| Crystal | Case | Functional | Remark | Result |
|---|---|---|---|---|
| gas-phase reaction MoOCl3 + H2 → Mo(O)HCl2 + HCl | - | PBE0-D3(BJ) | not checked against measurements | ΔH_rxn at 298 K 79.7 kJ mol⁻¹; ΔrS(298 K, 1 bar) 24 J/(mol K) |
| gas-phase oxidative addition Ru(chd)(CO)2 + SiH2Cl2 → RuH(SiHCl2)(chd)(CO)2 | chd: 1,3-cyclohexadiene | ωB97M-V//ωB97X-D3(BJ) | this method missed its lab check on transition metals' reaction enthalpies; a species has a lower, rearranged form; the bond is only partly broken in the product | ΔrH(298 K) -135.3 kJ mol⁻¹; reaction Gibbs energy ΔrG at 100 °C and 1 bar -64.8 kJ mol⁻¹; reaction Gibbs energy ΔrG at 200 °C and 1 bar -45.3 kJ mol⁻¹; reaction Gibbs energy ΔrG at 300 °C and 1 bar -25.9 kJ mol⁻¹; reaction Gibbs energy ΔrG at 400 °C and 1 bar -6.6 kJ mol⁻¹ |
| gas-phase reaction BiH2(SiH3) → BiH + SiH4 | - | ωB97M(2)//PBE0-D3(BJ) | not checked against measurements; spin-orbit coupling is treated only roughly | ΔH_rxn at 298 K 38.5 kJ mol⁻¹ |
| gas-phase reaction cyclo[C(CH3)(SiCl3)CHCHCHCH] → cyclo[C(CH2)CHCHCHCH] + SiHCl3 | - | CCSD(T)//PBE0-D3(BJ) | not checked against measurements | ΔrH(298 K) 129.6 kJ mol⁻¹ |
| gas-phase reaction Al(CH3CH(CH3)O)Cl2 → AlHCl2 + CH3C(CH3)O | - | ωB97M(2)//PBE0-D3(BJ) | not checked against measurements | ΔrH(298 K) 175.2 kJ mol⁻¹ |
| gas-phase formation of BHBr2 and AlH2Br from BBr3 and AlH3 via ligand exchange | - | ωB97M-V//ωB97X-D3(BJ) | not checked against measurements | ΔrH(298 K) -99.7 kJ mol⁻¹; reaction Gibbs energy ΔrG at 100 °C and 1 bar -108.8 kJ mol⁻¹; reaction Gibbs energy ΔrG at 200 °C and 1 bar -111.2 kJ mol⁻¹; reaction Gibbs energy ΔrG at 300 °C and 1 bar -113.6 kJ mol⁻¹; reaction Gibbs energy ΔrG at 400 °C and 1 bar -115.9 kJ mol⁻¹ |
| the gas-phase addition WOF4 + HI → W(OH)F4I | - | CCSD(T)//ωB97X-D3(BJ) | not checked against measurements | ΔrH(298 K) 35.4 kJ mol⁻¹ |
| gas-phase reaction SiCl2(CH3)2 → SiCl(CH2)(CH3) + HCl | - | rev-vdW-DF2//PBE0-D3(BJ) | not checked against measurements | ΔrH(298 K) 311.8 kJ mol⁻¹ |